Within r2SCAN+rVV10//rev-vdW-DF2, the reaction 1.321 TaSi2(s) + TaI5(g) → 0.4643 Ta5Si3(s) + 5/4 SiI4(g) (remark: this method missed its lab check, putting depositions too far uphill) is found to have an electronic reaction energy of -0.28 eV, a reaction free energy with each gas at 1 bar (200 °C) of -0.45 eV, a reaction free energy with each gas at 1 bar (300 °C) of -0.48 eV and a reaction free energy with each gas at 1 bar (400 °C) of -0.52 eV. Within r2SCAN+rVV10//rev-vdW-DF2, the reaction 2 Al(CH3CH(CH2)CH3)3(g) + RhCp(CO)2(g) → RhAl(s) + AlCp(g) + 6 CH3C(CH2)CH3(g) + 2 CO(g) + 3 H2(g) (remark: this method missed its lab check, putting depositions too far uphill) is found to have an electronic reaction energy of 4.80 eV, a reaction free energy with each gas at 1 bar (200 °C) of -2.41 eV, a reaction free energy with each gas at 1 bar (300 °C) of -3.70 eV and a reaction free energy with each gas at 1 bar (400 °C) of -4.99 eV. Within optB88-vdW//rev-vdW-DF2, MoF₆ (g) + 3 CH₃CH(CH₃)OH (g) = Mo (s) + 3 CH₃C(CH₃)O (g) + 6 HF (g) (remark: this method missed its lab check, putting depositions too far uphill) is found to have an electronic reaction energy of 3.95 eV, a reaction free energy with each gas at 1 bar (200 °C) of -0.08 eV, a reaction free energy with each gas at 1 bar (300 °C) of -0.84 eV and a reaction free energy with each gas at 1 bar (400 °C) of -1.61 eV. Within optB88-vdW//rev-vdW-DF2, the reaction 3 Al(CH3)3(g) + 1/2 [ScCl3]2(g) → Al3Sc(s) + 3 C2H6(g) + 3 CH3Cl(g) (remark: this method missed its lab check, putting depositions too far uphill) is found to have an electronic reaction energy of 2.75 eV, a reaction free energy with each gas at 1 bar (200 °C) of 2.60 eV, a reaction free energy with each gas at 1 bar (300 °C) of 2.52 eV and a reaction free energy with each gas at 1 bar (400 °C) of 2.45 eV. the reaction Ir(cod)Cp(g) + 13 (CH3)2NNH2(g) → Ir(s) + 13 CH3NCH2(g) + 13 HCN(g) + 43/2 H2(g) (cod: 1,5-cyclooctadiene) was studied in r2SCAN+rVV10//rev-vdW-DF2 (remark: this method missed its lab check, putting depositions too far uphill), where its electronic reaction energy equals 27.17 eV, its reaction free energy with each gas at 1 bar (200 °C) equals -2.69 eV, its reaction free energy with each gas at 1 bar (300 °C) equals -7.60 eV and its reaction free energy with each gas at 1 bar (400 °C) equals -12.58 eV. the reaction TiCl4(g) + 52/9 [Al(CH3)2Cl]2(g) + 13/2 H2(g) → Al3Ti(s) + 13/9 Al(CH3)3(g) + 52/9 Al(CH3)Cl2(g) + 4/3 AlCl3(g) + 13 CH4(g) was studied in optB88-vdW//rev-vdW-DF2 (remark: this method missed its lab check, putting depositions too far uphill), where its electronic reaction energy equals -0.07 eV, its reaction free energy with each gas at 1 bar (200 °C) equals -4.73 eV, its reaction free energy with each gas at 1 bar (300 °C) equals -5.82 eV and its reaction free energy with each gas at 1 bar (400 °C) equals -6.86 eV. Within rev-vdW-DF2, the reaction Rh(acac)3(g) + 3/2 H2(g) → Rh(s) + 3 CH3CCH(g) + 3 CH2CO(g) + 3 H2O(g) (acac: acetylacetonate) (remark: this method missed its lab check, putting depositions too far uphill) is found to have an electronic reaction energy of 9.37 eV, a reaction free energy with each gas at 1 bar (200 °C) of 3.27 eV, a reaction free energy with each gas at 1 bar (300 °C) of 2.10 eV and a reaction free energy with each gas at 1 bar (400 °C) of 0.95 eV. the reaction Ni(tmeda)Cl2(g) + [Al(N(CH3)2)3]2(g) → Ni(s) + 2 Al(N(CH3)2)2Cl(g) + tmeda(g) + 2 CH3NCH2(g) + H2(g) (tmeda: tetramethylethylenediamine) was studied in RPBE//rev-vdW-DF2 (remark: this method missed its lab check, putting depositions too far uphill), where its electronic reaction energy equals 1.29 eV, its reaction free energy with each gas at 1 bar (200 °C) equals -2.65 eV, its reaction free energy with each gas at 1 bar (300 °C) equals -3.37 eV and its reaction free energy with each gas at 1 bar (400 °C) equals -4.08 eV. the reaction Ni(iPr-dad)2(g) + 3 AlH3(N(CH3)3)(g) → NiAl3(s) + 4 CH3CH(CH3)NCH2(g) + 3 N(CH3)3(g) + 5/2 H2(g) (iPr-dad: 1,4-diisopropyl-1,4-diazabutadiene) was studied in r2SCAN+rVV10//rev-vdW-DF2 (remark: this method missed its lab check, putting depositions too far uphill), where its electronic reaction energy equals -0.56 eV, its reaction free energy with each gas at 1 bar (200 °C) equals -4.60 eV, its reaction free energy with each gas at 1 bar (300 °C) equals -5.44 eV and its reaction free energy with each gas at 1 bar (400 °C) equals -6.26 eV. Within rev-vdW-DF2, the reaction Ti(N(CH3)2)2Cl2(g) + Si2Cl6(g) + 3 H2(g) → TiSi2(s) + 2 CH3NCH2(g) + 8 HCl(g) (remark: this method missed its lab check, putting depositions too far uphill) is found to have an electronic reaction energy of 8.84 eV, a reaction free energy with each gas at 1 bar (200 °C) of 5.06 eV, a reaction free energy with each gas at 1 bar (300 °C) of 4.35 eV and a reaction free energy with each gas at 1 bar (400 °C) of 3.65 eV. the reaction Co(EtCp)2(g) + 2/3 Si3H8(g) → CoSi2(s) + 2 cyclo[C(CHCH3)CHCHCHCH](g) + 11/3 H2(g) was studied in r2SCAN+rVV10//rev-vdW-DF2 (remark: this method missed its lab check, putting depositions too far uphill), where its electronic reaction energy equals 0.63 eV, its reaction free energy with each gas at 1 bar (200 °C) equals -2.09 eV, its reaction free energy with each gas at 1 bar (300 °C) equals -2.57 eV and its reaction free energy with each gas at 1 bar (400 °C) equals -3.06 eV. the reaction Ru(acac)3(g) + 3/4 AlH3(N(CH3)3)(g) → Ru(s) + 3/4 AlH3(g) + Hacac(g) + 19/4 C2H4(g) + 2 CO2(g) + 3/4 HCN(g) (Hacac: acetylacetone (enol), acac: acetylacetonate) was studied in rev-vdW-DF2 (remark: this method missed its lab check, putting depositions too far uphill), where its electronic reaction energy equals 4.88 eV, its reaction free energy with each gas at 1 bar (200 °C) equals -1.42 eV, its reaction free energy with each gas at 1 bar (300 °C) equals -2.60 eV and its reaction free energy with each gas at 1 bar (400 °C) equals -3.76 eV.